Crystal & System & Method & Remark & Length of the breaking Al-C bond in the transition state [Å] & Magnitude of the imaginary vibrational wavenumber at the saddle point, slab kept rigid [cm-1] & net QTAIM charge on the adsorbate in the transition state [e] & Zero-point energy correction to the forward activation energy [eV] \\
\hline
the reaction AlH(CH3)2* → AlH(CH3)* + CH3* on Al/Sc-terminated Al3Sc(111) precovered with 4.3 N(CH3)2 per nm² & 1.16 nm² cell & rev-vdW-DF2 & the barrier may be far too high, as the path may not begin at the reactant's lowest pose; the surface itself rearranges & 2.32 & 156 & -0.80 & -0.03 \\
Al(CH3)2Cl* → Al(CH3)Cl* + CH3* over RhAl(110) terminated by Al and Rh, Cl precoverage 5.9 nm⁻² & supercell area of 1.01 nm² & rev-vdW-DF2 & the barrier may be too high, as the path starts above the reactants' lowest state; the layer rearranges into a higher form than its reference, and a lower one may exist & 2.81 & 13 & 0.33 & -0.03 \\
reaction Al(CH3)* → Al* + CH3* on Al-terminated D023-ZrAl3(110) & - & rev-vdW-DF2 & - & 2.36 & 207 & -0.50 & -0.04 \\
reaction Al(CH3CH(CH2)CH3)2(acac)* → Al(CH3CH(CH2)CH3)(acac)* + CH3CH(CH2)CH3* on Al/Cu-terminated η2-CuAl(001) (axes b < c < a) & acac: acetylacetonate & rev-vdW-DF2 & - & 2.30 & 116 & -1.76 & -0.03 \\